DFT results

TM predicts that CrNi3Pt4 (I4/mmm) (uniaxial [001] strain of -2.4%) has a near-Fermi-level density of states (DOS, window half-width ≈ 0.2 eV) of 1.147 states/eV per atom, an electron spin polarization in an energy window around E_F of -15.90 % and a largest local magnetic moment (spin contribution) of 2.281 μB. GGA-PBEsol predicts that GdGe2Ru (P21/m) has a near-Fermi-level density of states (DOS, window half-width ≈ 0.2 eV) of 0.437 states/eV per atom, an electron spin polarization in an energy window around E_F of -18.64 % and a largest local magnetic moment (spin contribution) of 6.782 μB. GGA-PBEsol predicts that Fe7InN2 (P4/mmm) has a near-Fermi-level density of states (DOS, window half-width ≈ 0.2 eV) of 0.955 states/eV per atom, an electron spin polarization in an energy window around E_F of -44.68 %, a largest local magnetic moment (spin contribution) of 2.815 μB and an orbital moment of the most magnetic element of 0.048 μB. r2SCAN+SOC predicts that GaIrRhTi (I-4m2) has a near-Fermi-level density of states (DOS, window half-width ≈ 0.2 eV) of 0.260 states/eV per atom and a Fermi velocity averaged over the Fermi surface of 6.757 10⁵ m/s.